Simulation summary

AlInN2 (010) [Pmc21] [wurtzite (10-10)]/YScO3 (110) [Pnma] / r2SCAN+rVV10 with HSE06 band edges / valence offset (film less substrate): 2.00 eV / conduction offset (film less substrate): -1.79 eV
NbFeSb (110) [F-43m]/BaSnO3 (110) [Pm-3m] / r2SCAN+rVV10 with HSE06 band edges / valence offset (film less substrate): 2.58 eV / conduction offset (film less substrate): 1.25 eV
AgBr (100) [Fm-3m]/InP (110) [F-43m] / r2SCAN+rVV10 with HSE06 band edges / valence offset (film less substrate): -0.769 eV / conduction offset (film less substrate): -0.207 eV
LiF (100) [Fm-3m]/BaSnO3 (110) [Pm-3m], coincidence cell 4 / r2SCAN+rVV10 with HSE06 band edges / valence offset (film less substrate): -2.89 eV / conduction offset (film less substrate): 6.37 eV
Fm-3m Rb2O(110) on Pm-3m SrTiO3(100), fit 3 / r2SCAN+rVV10 with HSE06 band edges / valence offset (film less substrate): 0.612 eV / conduction offset (film less substrate): 0.0231 eV
MgO (100) [Fm-3m]/AlAs (110) [F-43m] / r2SCAN+rVV10 with HSE06 band edges / valence offset (film less substrate): -2.74 eV / conduction offset (film less substrate): 1.97 eV
MgWO4 (110) [P2/c]/Rb2TeCl6 (110) [Fm-3m] / r2SCAN+rVV10 with HSE06 band edges / valence offset (film less substrate): -1.53 eV / conduction offset (film less substrate): 0.205 eV
I-42d CuAlS2(110) on F-43m InP(110) / r2SCAN+rVV10 with HSE06 band edges / valence offset (film less substrate): -0.119 eV / conduction offset (film less substrate): 1.63 eV
V2O5 (001) [P21/m]/Ge (111) [Fd-3m] / r2SCAN+rVV10 with HSE06 band edges / valence offset (film less substrate): -2.73 eV / conduction offset (film less substrate): -0.569 eV
Fd-3m Ge(110) on P63/mmc InGaO3(11-20) / r2SCAN+rVV10 with HSE06 band edges / valence offset (film less substrate): 3.26 eV / conduction offset (film less substrate): 0.630 eV
Fm-3m NaCl(110) on P63mc ZnO(11-20) / r2SCAN+rVV10 with HSE06 band edges / valence offset (film less substrate): -1.69 eV / conduction offset (film less substrate): 2.48 eV
CdS (10-10) [P63mc]/La2O2Te (101) [I4/mmm], coincidence cell 2 / r2SCAN+rVV10 with HSE06 band edges / valence offset (film less substrate): -1.41 eV / conduction offset (film less substrate): -1.83 eV
Hf2N2S (0001) [P-3m1]/CaZn2P2 (0001) [P-3m1] / r2SCAN+rVV10 with HSE06 band edges / valence offset (film less substrate): -0.934 eV / conduction offset (film less substrate): -0.681 eV
Fm-3m SrF2(110) on I4/mcm BaTe2(112) / r2SCAN+rVV10 with HSE06 band edges / valence offset (film less substrate): -6.21 eV / conduction offset (film less substrate): 1.79 eV
KH (100) [Fm-3m]/ZnSb (100) [Pbca] / r2SCAN+rVV10 with HSE06 band edges / valence offset (film less substrate): -0.551 eV
Cs2ZrCl6 (110) [Fm-3m]/ZnS (110) [F-43m] / r2SCAN+rVV10 with HSE06 band edges / valence offset (film less substrate): -2.31 eV / conduction offset (film less substrate): -0.788 eV
P-3m1 CaZn2As2(10-11) on Pnnm FeAs2(001) / r2SCAN+rVV10 with HSE06 band edges / valence offset (film less substrate): 0.251 eV / conduction offset (film less substrate): 0.141 eV
Sr2PdO3 (001) [Immm]/Si (110) [Fd-3m] / r2SCAN+rVV10 with HSE06 band edges / valence offset (film less substrate): -0.785 eV / conduction offset (film less substrate): 0.129 eV
MgAl2Se4 (0001) [R-3m]/Si (111) [Fd-3m], coincidence cell 2 / r2SCAN+rVV10 with HSE06 band edges / valence offset (film less substrate): -0.448 eV / conduction offset (film less substrate): 0.395 eV
Cmce BaB2Se6(001) on P4/nmm SnO(001) / r2SCAN+rVV10 with HSE06 band edges / valence offset (film less substrate): -1.65 eV / conduction offset (film less substrate): 0.694 eV
Ag3PS4 (010) [Pmn21]/Cu3PSe4 (010) [Pmn21] / r2SCAN+rVV10 with HSE06 band edges / valence offset (film less substrate): -0.836 eV / conduction offset (film less substrate): 0.388 eV
Fm-3m BaSe(100) on Pm-3m SrZrO3(100) / r2SCAN+rVV10 with HSE06 band edges / valence offset (film less substrate): 1.38 eV / conduction offset (film less substrate): -0.798 eV
Pnma CaTiO3(010) on Fm-3m BaO(100) / r2SCAN+rVV10 with HSE06 band edges / valence offset (film less substrate): -0.587 eV / conduction offset (film less substrate): 0.113 eV
RbLaS2 (0001) [R-3m]/MoS2 (0001) [P63/mmc] / r2SCAN+rVV10 with HSE06 band edges / valence offset (film less substrate): 0.834 eV / conduction offset (film less substrate): 2.82 eV
F-43m GaAs(110) on Pm-3m Ca3BiN(110) / r2SCAN+rVV10 with HSE06 band edges / valence offset (film less substrate): -1.41 eV / conduction offset (film less substrate): -0.811 eV
NdAlO3 (10-14) [R-3c]/SrTiO3 (110) [Pm-3m] / r2SCAN+rVV10 with HSE06 band edges (remark: 4f levels left out) / valence offset (film less substrate): -0.220 eV / conduction offset (film less substrate): 2.12 eV
YI3 (0001) [R-3]/Si (111) [Fd-3m] / r2SCAN+rVV10 with HSE06 band edges / valence offset (film less substrate): -1.65 eV / conduction offset (film less substrate): 0.614 eV
PbZrO3 (100) [Pbam]/LiC (101) [Immm] / r2SCAN+rVV10 with HSE06 band edges / valence offset (film less substrate): 1.51 eV / conduction offset (film less substrate): 0.396 eV
Pnma LaGaO3(110) on P63/mmc MoSe2(0001) / r2SCAN+rVV10 with HSE06 band edges / valence offset (film less substrate): -1.83 eV / conduction offset (film less substrate): 2.27 eV
ThOTe (001) [P4/nmm]/SiB3 (010) [Imma] / r2SCAN+rVV10 with HSE06 band edges / valence offset (film less substrate): 0.844 eV / conduction offset (film less substrate): -0.804 eV
MgAs4 (100) [P41212]/Ge2Sb2Te5 (0001) [P-3m1] / r2SCAN+rVV10 with HSE06 band edges / valence offset (film less substrate): -0.329 eV / conduction offset (film less substrate): 0.741 eV
CaPtO3 (011) [Cmcm]/MoTe2 (0001) [P63/mmc], coincidence cell 2 / r2SCAN+rVV10 with HSE06 band edges / valence offset (film less substrate): -1.14 eV / conduction offset (film less substrate): 0.758 eV